Computed values

crystal	symmetry	system	functional	result	observed
Mn3CuN (manganese copper nitride)	P-4m2	-	DFT-PBEsol	V/N 10.5 Å3/atom	-
Zr3MnO	Pm-3m	ε_[110] = -1%, uniaxial	PBEsol+DMFT	largest paramagnetic-state d-shell local moment at long times 3.566 μ_B; largest equal-time local magnetic moment of any d shell 3.725 μ_B	-
hexagonal close-packed calcium	-	-	DFT-PBEsol	DOS within ~0.4 eV of E_F 1.503 states/eV per atom; arithmetic mean of the Voigt and Reuss shear moduli 9.47 GPa; polycrystalline Young's modulus (Hill) 24.20 GPa; c11 31.11 GPa; c12 14.50 GPa; c13 7.46 GPa	Ca (FCC, Fm-3m): Young's modulus = 20.7 GPa (298 K); Ca (fcc, Fm-3m): shear modulus = 7.5 GPa
Mo2SnC	P-6m2	-	DFT-PBEsol	formation enthalpy 0.13 eV atom⁻¹	-
NbRh3	Pm-3m	-1.5% biaxial strain in the (110) plane	r2SCAN-L	DOS within ~0.2 eV of E_F 0.579 states/eV per atom; average Fermi velocity 5.132 10⁵ m/s; total energy per atom referenced to zero strain 11.80 meV per atom; mean in-plane normal stress in the tension-positive convention -8.394 GPa	-
GaAl2P2N	Imm2	-	DFT-r2SCAN	bulk modulus B_0 112 GPa	-
BaTiO3	P21/m	-	DFT-HSE06	calculated bandgap energy 5.59 eV	BaTiO3 (perovskite): band gap = 3.4 eV (thermal gap (electron-hole ionisation enthalpy), extrapolated to 0 K)
ScHfN2	R-3m	-	GAM	ab-plane ρ × λ 10.77 10⁻¹⁶ Ω m²; out-of-plane (c-axis) ρλ product 10.41 10⁻¹⁶ Ω m²; total-energy difference E − E_P4/mmm -3.83 meV per atom	-